First-principles data

| Compound | Space group | Case | Functional | Remark | Result | measured |
|---|---|---|---|---|---|---|
| orthorhombic SrNb₈O₁₄ | Pbam | interstitial nickel atom (Niᵢ) | r2SCAN meta-GGA | - | V(host + one Ni atom) − V(host) 11.3 Å^3; Δμ_tot of the cell upon incorporation of a single Ni atom 2.12 Bohr magnetons | - |
| trigonal Sn₂As₂Se₅ | P3̄m1 | (011̄3) surface | r2SCAN+rVV10 | - | E_surf 0.24 J m-2 | - |
| Ag2Ta4O11 | R-3c | (11-20) surface | HSE06, as a correction to r2SCAN | - | EA (HSE06) 3.86 eV; HSE06 ionization potential 8.01 eV | - |
| In5Sn2Bi5 | C2/m | (31-3) surface | r2SCAN+rVV10 | - | E_vac − E_F 4.02 eV | - |
| monoclinic BaY₄Si₅O₁₇ | P2₁/m | - | r2SCAN meta-GGA | - | shear modulus G 53 GPa; Young's modulus E 139 GPa | - |
| SrMg2P2 | P-3m1 | - | HSE06 hybrid DFT | - | formation energy -1.09 eV atom⁻¹ | - |
| cubic AgPd₃O₄ | Pm3̄n | - | r2SCAN meta-GGA | - | density ρ 8.63 g/cc; energy relative to competing phases 45 meV atom⁻¹; cohesive energy E_c 3.77 eV atom⁻¹; total DOS at the Fermi energy 0.66 per eV per atom | - |
| monoclinic In₇Ga₈Al₁₆WO₄₈ | C2 | - | HSE06 hybrid DFT | - | calculated band gap 1.15 eV | - |
| Ba16Zr3Ti12RuO48 | P1 | - | r2SCAN meta-GGA | - | formation energy -3.36 eV atom⁻¹ | - |
| cubic SrCa₃O₄ | Pm3̄m | interstitial zinc atom (Znᵢ) | r2SCAN, against HSE06's band edges | - | donor ionization energy ΔE_D from the conduction band edge 1.19 eV; acceptor CTL w.r.t. VBM 4.16 eV; trap depth of the deepest defect level, relative to the nearest band edge 1.19 eV | - |
| defect chalcopyrite CdGa₂Te₄ | I4̄ | - | derived from HSE06, and from the study of doping limits (r2SCAN+rVV10, against HSE06's band edges) | - | width of the Fermi-level window between the doping limits 1.07 eV | - |
| triclinic WTe₃O₁₂ | P1̄ | - | derived from HSE06, and from the study of self-trapping (r2SCAN, with the carrier's self-interaction removed), with any spin-orbit correction | - | calculated separation of the self-trapped hole level from the CBM (any SOC correction included in the gap) 1.91 eV | - |
| tetragonal Fe₂B | I4/mcm | (310) surface | RPBE | - | E_vac − E_F 4.30 eV | Fe2B (I4/mcm): work function = 3.3 eV |
| B2 IrAl | Pm3̄m | (210) surface | r2SCAN meta-GGA | - | E_vac − E_F 4.60 eV | - |
| trigonal Hf₅Sn₂ | P3̄m1 | (101̄7) surface | r2SCAN meta-GGA | - | E_surf 1.60 J m-2 | - |
| tetragonal HoFeSi₃ | I4mm | - | r2SCAN meta-GGA | - | B_0 131 GPa | - |
| C6H4O4N2 | P-1 | - | r2SCAN+rVV10 | - | self-trapping energy E_ST of a hole 0.386 eV; self-trapped hole level depth 0.93 eV | - |
| trigonal SrCu₂GeS₄ | P3₂21 | (011̄1) surface | r2SCAN meta-GGA | may be polar | E_surf 0.59 J m-2 | - |
| orthorhombic LaTiO₂N | I2₁2₁2₁ | - | HSE06 hybrid DFT | - | calculated band gap 2.29 eV | - |
| Co7Pt6 | R-3m | - | r2SCAN meta-GGA | - | formation energy -0.10 eV atom⁻¹ | - |
| hexagonal NbFeGe | P6̄2m | - | r2SCAN meta-GGA | - | net spin moment 0.00 Bohr magnetons per atom | - |
| trigonal AgAlS₂ | P3m1 | - | r2SCAN meta-GGA | - | splitting between the lowest and next conduction bands at the conduction band minimum 3.04 eV; minimum VB1–VB2 splitting over states near the VBM 0.00 eV; minimum eigenvalue of the hole effective-mass tensor 0.82 mₑ; hole effective mass in the heaviest direction 1.25 mₑ; depth of the highest opposite-spin valence state below the valence band maximum 0.00 eV; energy separation to the next band at the valence band maximum 0.44 eV | - |
| Y2Si2O7 | P21/m | (001) surface | r2SCAN+rVV10 | - | E_surf 1.23 J m-2 | - |
| tetragonal In₂SbP | I4̄2d | - | HSE06 with spin-orbit coupling | - | calculated band gap 0.64 eV | - |
| PdAg2Se | Cmcm | - | r2SCAN meta-GGA | - | formation energy -0.16 eV atom⁻¹ | - |
| tetragonal IrGa₃ | P4₂/mnm | - | r2SCAN meta-GGA | - | atomic volume 17.6 Å³ per atom | - |
| L10 CoPt | P4/mmm | interstitial boron atom (Bᵢ) | r2SCAN meta-GGA | - | B–host binding energy for a single guest atom -0.25 eV; V(host + one B atom) − V(host) 7.0 Å^3; Δμ_tot of the cell upon incorporation of a single B atom -1.03 Bohr magnetons | - |
| Zr5TaSi4 | P4/m | (210) surface | r2SCAN meta-GGA | - | E_surf 2.26 J m-2 | - |
| hexagonal Ta₂Fe₃Ge | P6₃/mmc | - | r2SCAN+rVV10 | - | B_0 196 GPa | - |
| monoclinic SrSeO₃ | P2₁/m | (001) surface | r2SCAN+rVV10 | about 0.4 eV more on a face of like energy | electron affinity E_ea calculated with a semilocal XC functional 1.86 eV; depth of the valence band maximum below the vacuum level in semilocal DFT 5.89 eV | - |
| orthorhombic Sc₄PtGe₃ | Pmm2 | (001) surface | r2SCAN meta-GGA | - | E_surf 1.04 J m-2 | - |
| orthorhombic Rb₃InSb₂ | Ibam | interstitial hydrogen atom (Hᵢ) | the study of a defect in HSE06 (with r2SCAN+rVV10's lattice and size correction) | - | formation energy of interstitial H⁺ at the valence band maximum (HSE06, relative to H₂ gas) 0.54 eV | - |